DFT results

When PdRb₂S₂ (space group Immm) is calculated with PET-OMat-S+D3(BJ) (machine-learned potential), the energy of formation is -0.99 eV per atom.
When HfNb3Ru2Zn2 (space group I4mm) is calculated with r2SCAN+SOC, the density of states within about 0.4 eV of the Fermi level is 0.739 states/eV per atom.
When TaCu5 (space group P4/mmm) is calculated with HSEsol+SOC, the theoretical band gap is 0.00 eV.
We ran PBEsol on CoNi2In3 (space group P4/mmm) and found that its elastic constant C13 is 125.5 GPa, its elastic constant C33 is 175.1 GPa, its elastic constant C44 is 77.56 GPa, its largest spin moment on one atom is 0.577 μB, its Poisson's ratio (Hill average) is 0.340 and its longitudinal speed of sound in a polycrystal is 4.634 km/s.
When SnGe3Se4 (space group Cm) is calculated with HSE06 (remark: doubtful: it includes the strain energy of another functional's geometry), the energy of mixing from GeSe and SnSe in the I4/m structure is 5.360 meV/atom.
When Cl₆Ge₂Ni (space group P-3) is calculated with PBEsol+DMFT, the largest lasting moment of a d shell in the paramagnet is 1.887 μB and the largest instantaneous moment of a d shell is 1.917 μB.
When AlBP₂ (space group P3m1) (ε_[11-20] = -1%, uniaxial) is calculated with LDA, the theoretical smallest direct gap is 1.232 eV.
When MgO₆P₂ (space group P-31m) is calculated with PBEsol, the bulk modulus is 176 GPa.
We ran r2SCAN on Al3In2P4Sb (space group P1) (remark: doubtful) and found that its mean electron mass is 0.35 electron masses.
When Ag₂CdTe₄V (space group I-42m) (ε_[001] = -0.5%, uniaxial) is calculated with N12, the theoretical band gap is 0.00 eV.
We ran LDA on AsNiS (space group Pmn2₁) and found that its density of states within about 0.2 eV of the Fermi level is 0.573 states/eV per atom.
We ran HSE06 on BaRu2GeAs (space group I4mm) and found that its theoretical band gap is 0.00 eV.